Relaxed structures from a DFT study of perovskite SrZrO3 with 1 Bi for Sr and 1 Li for Sr in 8 formula units; lowest arrangement found, stress-free

They can include metastable forms, forms that only their symmetry keeps from distorting, and reference structures, such as a clean host or a free molecule. Many lattices were held, and may come from another functional. Learned potentials proposed many of the starting structures, and made any amorphous part.

A crystal, started in the perovskite structure (BiLiSr6Zr8O24), loosely relaxed in PBEsol with the lattice free:
{"group": "Pm", "cell": {"a": 8.122, "b": 8.14, "c": 8.213, "beta": 90.84}, "sites": [["Bi", "1a", 0.5201, 0, 0.9787], ["Li", "1a", 0.0695, 0, 0.4313], ["O", "1a", 0.2114, 0, 0.2222], ["O", "1a", 0.3066, 0, 0.7855], ["O", "1a", 0.684, 0, 0.7501], ["O", "1a", 0.8124, 0, 0.2905], ["O", "1b", 0.1985, 0.5, 0.7193], ["O", "1b", 0.2795, 0.5, 0.3029], ["O", "1b", 0.7093, 0.5, 0.2283], ["O", "1b", 0.7714, 0.5, 0.8163], ["O", "2c", 0.0014, 0.2934, 0.2201], ["O", "2c", 0.2086, 0.2031, 0.5038], ["O", "2c", 0.2855, 0.2898, 0.0043], ["O", "2c", 0.4967, 0.2924, 0.7246], ["O", "2c", 0.5031, 0.215, 0.3048], ["O", "2c", 0.7042, 0.2051, 0.0113], ["O", "2c", 0.7804, 0.3003, 0.5119], ["O", "2c", 0.9965, 0.2199, 0.812], ["Sr", "1a", 0.4743, 0, 0.5163], ["Sr", "1a", 0.9848, 0, 0.0209], ["Sr", "1b", 0.0174, 0.5, 0.4715], ["Sr", "1b", 0.0223, 0.5, 0.9947], ["Sr", "1b", 0.5127, 0.5, 0.9866], ["Sr", "1b", 0.5188, 0.5, 0.4929], ["Zr", "2c", 0.2427, 0.25, 0.7473], ["Zr", "2c", 0.2572, 0.2493, 0.2493], ["Zr", "2c", 0.7546, 0.2547, 0.7508], ["Zr", "2c", 0.755, 0.247, 0.264]]}

A crystal, started in the perovskite structure (BiLiSr6Zr8O24), relaxed in PBEsol with the lattice free:
{"group": "Pm", "cell": {"a": 8.132, "b": 8.202, "c": 8.147, "beta": 90.79}, "sites": [["Bi", "1b", 0.4559, 0.5, 0.0192], ["Li", "1a", 0.9127, 0, 0.565], ["O", "1a", 0.1998, 0, 0.7556], ["O", "1a", 0.2915, 0, 0.2671], ["O", "1a", 0.7207, 0, 0.2081], ["O", "1a", 0.7813, 0, 0.7885], ["O", "1b", 0.2446, 0.5, 0.201], ["O", "1b", 0.308, 0.5, 0.7849], ["O", "1b", 0.7204, 0.5, 0.6929], ["O", "1b", 0.7965, 0.5, 0.2862], ["O", "2c", 0.0004, 0.2962, 0.7864], ["O", "2c", 0.0053, 0.2327, 0.1923], ["O", "2c", 0.221, 0.3018, 0.5011], ["O", "2c", 0.3099, 0.2398, 0.0008], ["O", "2c", 0.4984, 0.2047, 0.7058], ["O", "2c", 0.5054, 0.2788, 0.2959], ["O", "2c", 0.7091, 0.2893, 0.9985], ["O", "2c", 0.7949, 0.1994, 0.5014], ["Sr", "1a", 0.5086, 0, 0.9847], ["Sr", "1a", 0.5287, 0, 0.4806], ["Sr", "1a", 0.9974, 0, 0.9983], ["Sr", "1b", 0.4768, 0.5, 0.5068], ["Sr", "1b", 0.9796, 0.5, 0.0179], ["Sr", "1b", 0.9858, 0.5, 0.527], ["Zr", "2c", 0.246, 0.2448, 0.7483], ["Zr", "2c", 0.2477, 0.2444, 0.2574], ["Zr", "2c", 0.7441, 0.2534, 0.7508], ["Zr", "2c", 0.7547, 0.2498, 0.2549]]}

A crystal, started in the perovskite structure (BiLiSr6Zr8O24), loosely relaxed in PBEsol with the lattice free:
{"group": "Pm", "cell": {"a": 8.094, "b": 8.172, "c": 8.191, "beta": 90.67}, "sites": [["Bi", "1a", 0.5093, 0, 0.4545], ["Li", "1b", 0.928, 0.5, 0.5671], ["O", "1a", 0.1968, 0, 0.7289], ["O", "1a", 0.3107, 0, 0.2508], ["O", "1a", 0.6881, 0, 0.2335], ["O", "1a", 0.7951, 0, 0.7869], ["O", "1b", 0.2044, 0.5, 0.217], ["O", "1b", 0.2804, 0.5, 0.7725], ["O", "1b", 0.7064, 0.5, 0.7161], ["O", "1b", 0.7871, 0.5, 0.3267], ["O", "2c", 0.2125, 0.2272, 0.9944], ["O", "2c", 0.3054, 0.2555, 0.4928], ["O", "2c", 0.498, 0.2218, 0.7964], ["O", "2c", 0.5027, 0.299, 0.2168], ["O", "2c", 0.7083, 0.2014, 0.5013], ["O", "2c", 0.789, 0.2919, 0.0032], ["O", "2c", 0.9941, 0.2986, 0.7026], ["O", "2c", 0.9991, 0.1875, 0.2734], ["Sr", "1a", 0.0032, 0, 0.0111], ["Sr", "1a", 0.4798, 0, 0.0004], ["Sr", "1a", 0.9762, 0, 0.5117], ["Sr", "1b", 0.0204, 0.5, 0.9638], ["Sr", "1b", 0.5017, 0.5, 0.4823], ["Sr", "1b", 0.5035, 0.5, 0.981], ["Zr", "2c", 0.243, 0.2562, 0.2455], ["Zr", "2c", 0.2462, 0.2492, 0.7365], ["Zr", "2c", 0.7453, 0.2482, 0.7529], ["Zr", "2c", 0.7556, 0.2623, 0.2501]]}

A crystal, started in the perovskite structure (BiLiSr6Zr8O24), loosely relaxed in PBEsol with the lattice free:
{"group": "Pm", "cell": {"a": 8.137, "b": 8.159, "c": 8.209, "beta": 90.39}, "sites": [["Bi", "1b", 0.9775, 0.5, 0.041], ["Li", "1b", 0.9533, 0.5, 0.5894], ["O", "1a", 0.2201, 0, 0.7165], ["O", "1a", 0.3045, 0, 0.2601], ["O", "1a", 0.7161, 0, 0.1827], ["O", "1a", 0.8057, 0, 0.7723], ["O", "1b", 0.2016, 0.5, 0.2236], ["O", "1b", 0.3068, 0.5, 0.7597], ["O", "1b", 0.7143, 0.5, 0.7033], ["O", "1b", 0.8129, 0.5, 0.2582], ["O", "2c", 0.0009, 0.194, 0.2648], ["O", "2c", 0.2223, 0.222, 0.9943], ["O", "2c", 0.3018, 0.2608, 0.4951], ["O", "2c", 0.5043, 0.3001, 0.2125], ["O", "2c", 0.5049, 0.2111, 0.7813], ["O", "2c", 0.7155, 0.2048, 0.492], ["O", "2c", 0.7935, 0.2964, 0.9925], ["O", "2c", 0.9998, 0.2908, 0.6927], ["Sr", "1a", 0.4696, 0, 0.9982], ["Sr", "1a", 0.477, 0, 0.5212], ["Sr", "1a", 0.99, 0, 0.5107], ["Sr", "1a", 0.9984, 0, 0.0137], ["Sr", "1b", 0.493, 0.5, 0.4911], ["Sr", "1b", 0.5107, 0.5, 0.9839], ["Zr", "2c", 0.2422, 0.2567, 0.7447], ["Zr", "2c", 0.2486, 0.2492, 0.252], ["Zr", "2c", 0.7473, 0.2422, 0.2513], ["Zr", "2c", 0.7502, 0.2481, 0.7428]]}

A crystal, started in the perovskite structure (1 Bi, 1 Li, 24 O, 6 Sr and 8 Zr atoms), relaxed in PBEsol with the lattice free:
40
Lattice="8.1505 -0.0013 0.0658 -0.0014 8.1863 0.0068 0.0659 0.0067 8.1286" pbc="T T T"
O 6.408 1.64 0.055
O 6.399 6.511 0.06
Sr 4.301 8.127 0.16
Sr 0.144 8.167 0.157
Li 4.66 4.125 0.661
O 2.351 0.014 1.676
O 4.099 2.475 1.702
O 4.117 5.732 1.719
O 6.469 4.085 1.816
Zr 2.102 2.067 1.987
Zr 2.101 6.143 2.013
Zr 6.125 2.03 2.114
Zr 6.155 6.172 2.135
O 1.73 4.093 2.298
O 0.02 6.457 2.336
O 5.675 8.186 2.336
O 8.152 1.706 2.501
Sr 3.96 4.11 3.866
O 2.382 1.77 4.047
Sr 8.062 4.117 4.028
O 2.435 6.372 4.047
O 5.77 2.401 4.129
O 5.831 5.732 4.13
Sr 4.166 8.182 4.293
Bi 0.209 0.191 4.364
O 8.186 2.176 5.664
O 6.474 8.182 5.681
O 2.317 4.079 5.797
O 0.046 5.849 5.777
Zr 2.133 6.101 6.118
O 1.643 0.005 6.155
Zr 2.161 2.099 6.153
Zr 6.114 2.097 6.193
Zr 6.157 6.092 6.173
O 4.136 6.582 6.346
O 4.12 1.576 6.376
O 6.042 4.075 6.641
O 1.583 2.209 8.105
Sr 8.187 4.175 8.136
O 1.691 6.019 8.111

A crystal, started in the perovskite structure (BiLiSr6Zr8O24), relaxed in PBEsol with the lattice free:
{"group": "Pm", "cell": {"a": 8.153, "b": 8.124, "c": 8.163, "beta": 90.94}, "sites": [["Bi", "1a", 0.4576, 0, 0.5027], ["Li", "1b", 0.9358, 0.5, 0.5765], ["O", "1a", 0.2346, 0, 0.1994], ["O", "1a", 0.3024, 0, 0.7759], ["O", "1a", 0.7096, 0, 0.6929], ["O", "1a", 0.8052, 0, 0.2827], ["O", "1b", 0.1809, 0.5, 0.7174], ["O", "1b", 0.3013, 0.5, 0.281], ["O", "1b", 0.7037, 0.5, 0.2201], ["O", "1b", 0.7854, 0.5, 0.7928], ["O", "2c", 0.0049, 0.2772, 0.1991], ["O", "2c", 0.2324, 0.1892, 0.4979], ["O", "2c", 0.2912, 0.2875, 0.998], ["O", "2c", 0.4984, 0.2995, 0.7148], ["O", "2c", 0.5066, 0.2009, 0.2971], ["O", "2c", 0.7134, 0.2128, 0.0021], ["O", "2c", 0.7969, 0.3, 0.5048], ["O", "2c", 0.9993, 0.2006, 0.7846], ["Sr", "1a", 0.4886, 0, 0.0228], ["Sr", "1a", 0.9848, 0, 0.0197], ["Sr", "1a", 0.9873, 0, 0.5284], ["Sr", "1b", 0.0155, 0.5, 0.9901], ["Sr", "1b", 0.5149, 0.5, 0.9842], ["Sr", "1b", 0.5268, 0.5, 0.4864], ["Zr", "2c", 0.2467, 0.2546, 0.7499], ["Zr", "2c", 0.2483, 0.2545, 0.2497], ["Zr", "2c", 0.7464, 0.2477, 0.7528], ["Zr", "2c", 0.76, 0.2524, 0.259]]}

A crystal, started in the perovskite structure (BiLiSr6Zr8O24), relaxed in r2SCAN+rVV10 with the lattice free:
{"group": "Pm", "cell": {"a": 8.173, "b": 8.14, "c": 8.183, "beta": 90.78}, "sites": [["Bi", "1a", 0.4578, 0, 0.499], ["Li", "1b", 0.9367, 0.5, 0.5752], ["O", "1a", 0.2341, 0, 0.2007], ["O", "1a", 0.2997, 0, 0.7773], ["O", "1a", 0.7113, 0, 0.6959], ["O", "1a", 0.8039, 0, 0.2827], ["O", "1b", 0.1823, 0.5, 0.7145], ["O", "1b", 0.301, 0.5, 0.2816], ["O", "1b", 0.7032, 0.5, 0.221], ["O", "1b", 0.7853, 0.5, 0.7919], ["O", "2c", 0.0047, 0.2775, 0.2003], ["O", "2c", 0.2342, 0.1884, 0.4977], ["O", "2c", 0.29, 0.288, 0.9982], ["O", "2c", 0.4986, 0.2987, 0.7163], ["O", "2c", 0.5061, 0.2002, 0.2969], ["O", "2c", 0.714, 0.2139, 0.0024], ["O", "2c", 0.7971, 0.2993, 0.5048], ["O", "2c", 0.9995, 0.2023, 0.7849], ["Sr", "1a", 0.4892, 0, 0.0209], ["Sr", "1a", 0.9858, 0, 0.0183], ["Sr", "1a", 0.9876, 0, 0.5271], ["Sr", "1b", 0.0146, 0.5, 0.9893], ["Sr", "1b", 0.515, 0.5, 0.9844], ["Sr", "1b", 0.5251, 0.5, 0.488], ["Zr", "2c", 0.2468, 0.2543, 0.7497], ["Zr", "2c", 0.2476, 0.2549, 0.2494], ["Zr", "2c", 0.7469, 0.2477, 0.7527], ["Zr", "2c", 0.7599, 0.2526, 0.2589]]}

A crystal, started in the perovskite structure (1 Bi, 1 Li, 24 O, 6 Sr and 8 Zr atoms), relaxed in r2SCAN+rVV10 with the lattice free:
40
Lattice="8.165 -0.0034 0.059 -0.0035 8.2151 0.0068 0.059 0.0067 8.144" pbc="T T T"
O 6.433 1.65 0.047
O 6.408 6.533 0.052
Sr 4.294 8.148 0.162
Sr 0.137 8.193 0.157
Li 4.663 4.14 0.633
O 2.364 0.014 1.72
O 4.108 2.476 1.682
O 4.125 5.753 1.708
O 6.473 4.097 1.814
Zr 2.107 2.075 1.99
Zr 2.103 6.162 2.016
Zr 6.134 2.041 2.106
Zr 6.163 6.188 2.129
O 5.705 -0.001 2.33
O 1.731 4.106 2.272
O 0.019 6.453 2.32
O 8.167 1.728 2.502
Sr 3.964 4.122 3.878
Sr 8.082 4.134 4.02
O 2.405 1.821 4.055
O 5.778 2.397 4.134
O 5.845 5.758 4.134
O 2.445 6.352 4.053
Sr 4.155 8.209 4.28
Bi 0.167 0.217 4.388
O 8.191 2.178 5.661
O 6.483 8.21 5.701
O 2.316 4.092 5.841
O 8.199 5.845 5.868
O 1.628 0.006 6.132
Zr 2.128 6.122 6.124
Zr 2.164 2.108 6.163
Zr 6.106 2.11 6.208
Zr 6.155 6.106 6.184
O 4.133 6.608 6.35
O 4.12 1.573 6.392
O 6.004 4.087 6.663
O 1.583 2.195 8.118
O 1.704 6.067 8.123
Sr 8.211 4.191 8.153

A crystal, started in the perovskite structure (BiLiSr6Zr8O24), relaxed in LDA with the lattice free:
{"group": "Pm", "cell": {"a": 8.084, "b": 8.058, "c": 8.095, "beta": 91.0}, "sites": [["Bi", "1a", 0.4591, 0, 0.504], ["Li", "1b", 0.9371, 0.5, 0.5787], ["O", "1a", 0.2345, 0, 0.1979], ["O", "1a", 0.3033, 0, 0.7762], ["O", "1a", 0.7086, 0, 0.6905], ["O", "1a", 0.806, 0, 0.2839], ["O", "1b", 0.1767, 0.5, 0.7164], ["O", "1b", 0.3031, 0.5, 0.2809], ["O", "1b", 0.7025, 0.5, 0.2195], ["O", "1b", 0.7859, 0.5, 0.7946], ["O", "2c", 0.0047, 0.2771, 0.1964], ["O", "2c", 0.2309, 0.1883, 0.4978], ["O", "2c", 0.2923, 0.2886, 0.9978], ["O", "2c", 0.498, 0.3006, 0.7133], ["O", "2c", 0.5068, 0.2004, 0.2983], ["O", "2c", 0.7118, 0.2116, 0.0024], ["O", "2c", 0.7982, 0.3017, 0.5054], ["O", "2c", 0.9988, 0.1989, 0.7857], ["Sr", "1a", 0.4877, 0, 0.0236], ["Sr", "1a", 0.9839, 0, 0.0207], ["Sr", "1a", 0.9869, 0, 0.5296], ["Sr", "1b", 0.0174, 0.5, 0.9898], ["Sr", "1b", 0.5153, 0.5, 0.9835], ["Sr", "1b", 0.5286, 0.5, 0.4854], ["Zr", "2c", 0.2463, 0.2548, 0.7494], ["Zr", "2c", 0.2484, 0.2544, 0.25], ["Zr", "2c", 0.7466, 0.2478, 0.7532], ["Zr", "2c", 0.7603, 0.2526, 0.259]]}

A crystal, started in the perovskite structure (1 Bi, 1 Li, 24 O, 6 Sr and 8 Zr atoms), relaxed in LDA with the lattice free:
40
Lattice="8.0796 -0.0012 0.0732 -0.0013 8.1134 0.0038 0.0732 0.0038 8.0538" pbc="T T T"
O 6.361 1.614 0.063
O 6.356 6.47 0.07
Sr 0.151 8.099 0.16
Sr 4.281 8.07 0.165
Li 4.662 4.085 0.615
O 2.343 0.012 1.649
O 4.076 2.469 1.675
O 4.088 5.667 1.692
O 6.446 4.054 1.797
Zr 2.092 2.049 1.965
Zr 2.089 6.084 1.988
Zr 6.08 2.014 2.1
Zr 6.104 6.113 2.12
O 5.623 0.002 2.328
O 1.708 4.059 2.285
O 0.025 6.442 2.363
O 8.091 1.672 2.496
Sr 3.914 4.068 3.823
O 2.381 1.75 4.007
Sr 7.989 4.07 3.995
O 2.422 6.328 4.012
O 5.724 2.408 4.098
O 5.767 5.664 4.102
Bi 0.212 0.137 4.295
Sr 4.136 8.107 4.266
O 8.117 2.177 5.633
O 6.415 8.106 5.612
O 2.297 4.043 5.732
O 8.123 5.793 5.777
Zr 2.14 2.069 6.09
Zr 6.071 2.076 6.137
Zr 2.12 6.046 6.068
Zr 6.101 6.032 6.125
O 1.623 8.113 6.11
O 4.091 1.545 6.322
O 4.1 6.537 6.307
O 5.963 4.04 6.637
O 1.567 2.184 8.035
Sr 8.12 4.112 8.034
O 1.642 5.956 8.043
